Computed values

| compound | symmetry | case | method | remark | Si-29 contact hyperfine constant [MHz] | ²⁹Si anisotropic HFCC A_aniso (A∥ = A_iso + 2A_aniso) [MHz] |
|---|---|---|---|---|---|---|
| diamond cubic elemental silicon | - | substitutional Ge impurity neighboring the N interstitial, charge 0, spin 1/2, about Cs symmetry, nucleus: Si with 4 Si at 2.36 to 2.45 Å, 5.67 Å from the atom with the most spin | PBEsol on HSE06 geometries | the isotropic part lacks core polarization | -76.9 | -5.44 |
| α-quartz silicon dioxide | - | Re at the Si position, charge -1, spin 2, about C2 symmetry, nucleus: Si with 4 O at 1.58 to 1.63 Å, 3.18 Å from the atom with the most spin, mean of 2 alike | PBEsol on HSE06 geometries | the ground state is unsure; the isotropic part lacks core polarization | -8.35 | -0.73 |
| 4H-SiC | P63mc | Cu on Si's site, 4H polytype, charge -1, spin 1, on the hexagonal site of Si, about C3v symmetry, nucleus: Si with 4 C at 1.85 to 1.90 Å, 3.06 Å from the atom with the most spin, mean of 6 alike | r²SCAN on HSE06 geometries | not fully relaxed; the isotropic part lacks core polarization | 4.93 | -0.62 |
| beta-trisilicon tetranitride | - | Si antisite on the N site neighboring a N vacancy, charge +1, spin 1/2, on the N site with 3 Si at a mean 1.73 Å and the N site with 3 Si at a mean 1.74 Å, about C1 symmetry, nucleus: Si with 3 N at 1.73 Å, with the most spin | DD-PBE0 on HSE06 geometries | the isotropic part lacks core polarization | -437 | -34.7 |
| alpha-aluminium oxide | - | Si at the Al position neighboring an Al vacancy, charge -1, spin 1/2, about C1 symmetry, nucleus: Si with 6 O at 1.75 to 1.88 Å, part of the defect, 5.48 Å from the atom with the most spin | PBEsol on HSE06 geometries | the isotropic part lacks core polarization | 0.39 | -0.08 |
| HfSiO4 | I41/amd | interstitial H next to interstitial H, charge -1, spin 1/2, about C2 symmetry, nucleus: Si with 2 H at 1.58 Å and 4 O at 1.70 to 1.74 Å, 1.58 Å from the atom with the most spin | DD-PBE0 on HSE06 geometries | this charge is never the stable one; the isotropic part lacks core polarization | 31.6 | -13.5 |
| zinc blende SiGe | - | Cu at the Si position, an ordered alloy, charge -2, spin 1/2, about Cs symmetry, nucleus: Si with 4 Ge at 2.39 to 2.41 Å, 5.96 Å from the atom with the most spin | DD-PBE0 on HSE06 geometries | the isotropic part lacks core polarization | -7.55 | -1.86 |
| wurtzite GaN | P63mc | Si on N's site, charge 0, spin 1/2, about C1 symmetry, nucleus: Si with 4 Ga at 2.22 to 2.31 Å, part of the defect and with the most spin | DFT-HSE06 | the isotropic part lacks core polarization | -1.75 | -61.9 |
| sinoite (disilicon dinitride oxide) | - | O vacancy neighboring the H interstitial, charge -2, spin 1/2, about C1 symmetry, nucleus: Si with 3 N at 1.79 to 1.83 Å and 1 Si at 2.29 Å, 2.29 Å from the atom with the most spin | r²SCAN on HSE06 geometries | the isotropic part lacks core polarization | -116 | -20.2 |